Simulation summary

crystal & system & method & remark & result \\
\hline
amorphous SiO2 with 4.1 OH per nm² & reaction O-H* + MoO2Cl2 → O-MoO2Cl* + HCl at a full inhibitor layer of trimethoxy(propyl)silane (bound by Si(nPr)(OMe)3 + H* → SiC5H13O2* + CH4O; 2.8 per nm²), 1.45 nm² cell, gas at 10 Pa & transition-state theory on HSE06-D3(BJ)//r²SCAN+rVV10 & not checked against measurements; one patch of a glass that a learned potential made; the slab has a lower form; with estimated vibrations & Arrhenius activation energy for reaction from the adsorbed state (400 °C) 1.37 eV; log10 of the forward rate constant from the adsorbed state (s⁻¹) at 400 °C 1.1; decadic logarithm of the reverse reaction rate constant, k in s⁻¹, at 400 °C 12.4; log10 of the reactive uptake coefficient at 400 °C -12.9 \\
bare ruthenium(0001) & reaction Hf(NO3)4 → HfN4O12* (with its ring open) at a full inhibitor layer of butanethiol (bound by BuSH → C4H9S* + ½ H2; 5.7 per nm²), less one molecule per cell,, surface cell area 1.57 nm², p = 10 Pa & transition-state theory on rev-vdW-DF2//r²SCAN+rVV10 & not checked against measurements; from a constrained structure, not a true saddle; the adsorbed precursor is ionized, so this holds only at about one per cell; the inhibitors move aside, over an unknown barrier; the top may be a constrained point on the way into the layer; with estimated vibrations & Arrhenius activation energy for reaction from the adsorbed state (250 °C) 0.31 eV; log10 of the forward rate constant from the adsorbed state (s⁻¹) at 250 °C 9.3 \\
β-Si$_{3}$N$_{4}$(0001) surface terminated with 6.0 OH nm⁻² and 6.0 NH nm⁻² & reaction O-H* + Ru(EtCp)2 → O-Ru(EtCp)* + EtCpH (Ru(EtCp)2 = bis(ethylcyclopentadienyl)ruthenium) at a full inhibitor layer of (dimethylamino)trimethylsilane (bound by SiMe3(NMe2) + H* → SiC3H9* + C2H7N; 2.0 per nm²), surface cell area 1.50 nm², p = 10 Pa & transition-state theory on r²SCAN+rVV10 & not checked against measurements; an unconfirmed saddle; the slab has a lower form; with estimated vibrations & Arrhenius activation energy for reaction from the adsorbed state (250 °C) 3.38 eV; log10 of the attempt frequency for reaction from the adsorbed state in s⁻¹ at 250 °C 13.2; log10 of the forward rate constant from the adsorbed state (s⁻¹) at 250 °C -19.4; decadic logarithm of the reverse reaction rate constant, k in s⁻¹, at 250 °C 10.8; log10 of the reactive uptake coefficient at 250 °C -32.5 \\